First-principles data

DD-RSH-CAM predicts that ZrSnPtS$_{6}$ (zirconium tin platinum sulfide) (P3m1, trigonal) (+2.25% [11-20]/[1-100] shear strain) has a computed energy band gap of 1.28 eV.
HSE06+D3(BJ) predicts that SiS2 (P21/c) has a computed energy band gap of 3.92 eV.
HSE06 gives As1 Ga2 In2 P3 (R3m, rhombohedral) a computed energy band gap of 1.04 eV.
TASK predicts that Mg2SnSiN4 (I-42m) (at 2 GPa) has a computed energy band gap of 2.50 eV.
HSE06 predicts that S1 Se1 Sr4 Te2 (Cmmm, orthorhombic) has a computed energy band gap of 2.70 eV.
HSE06 predicts that Mg4 O3 S1 (Amm2, orthorhombic) has a computed energy band gap of 2.90 eV.
HSE06 gives ordered MnS$_{0.4}$Te$_{0.6}$ (R3m, rhombohedral) (remark: not the ground state) a computed energy band gap of 1.01 eV.
B3LYP gives O7 Si2 Sn1 Zr1 (C2, monoclinic) (in the SnZrGe$_{2}$O$_{7}$ lattice) a computed energy band gap of 4.67 eV.
HISS predicts that C1 N5 Zr6 (P4/mmm, tetragonal) has a computed energy band gap of 0.00 eV.
r²SCANh gives ZnSnS$_{3}$ (zinc tin sulfide) (R-3, rhombohedral) a computed energy band gap of 2.27 eV.
r²SCANh gives Cu$_{2}$ZnSnS$_{4}$ (copper zinc tin sulfide) (I-42m, tetragonal) (+2.25% axial strain along [100] at fixed cross-section) a computed energy band gap of 0.97 eV.
SCAN0 gives chalcopyrite CuInTe$_{2}$ a computed energy band gap of 1.64 eV. Experiment gives it a band gap of 0.96 eV (approximate).
RS-DDH gives RbAg$_{3}$Te$_{2}$ (rubidium silver telluride) (P-3m1, trigonal) (ε$_{biax}$ = -0.8% in the (0001) plane) a computed energy band gap of 2.76 eV.
LDA gives the Nb-Au compound Nb$_{4}$Au$_{3}$ (P6/mmm, hexagonal) a computed energy band gap of 0.00 eV.
PBEsol predicts that In$_{2}$AlGa$_{3}$As$_{6}$ (indium aluminum gallium arsenide) (P1, triclinic) (in the In$_{2}$AlGa$_{3}$P$_{6}$ lattice) has a computed energy band gap of 1.02 eV.
LDA gives TaO (tantalum oxide) (R-3m, rhombohedral) a computed energy band gap of 0.00 eV.